Crystal  Theory  Remark  log10(k_des/s⁻¹) at 200 °C  log10(k_des/s⁻¹) at 300 °C  log10(k_des/s⁻¹) at 400 °C
HCHO on the Ni/Si-terminated NiSi(010) surface (b < a < c setting)  detailed balance with unit sticking on r²SCAN+rVV10//rev-vdW-DF2  the same calculation in rev-vdW-DF2 missed its lab check on binding energies  -11.2  -6.3  -2.8
CH3CCH adsorbed on Si-terminated NbSi2(10-12)  detailed balance with unit sticking on RPBE//rev-vdW-DF2  the same calculation in rev-vdW-DF2 missed its lab check on binding energies  -0.3  2.8  5.0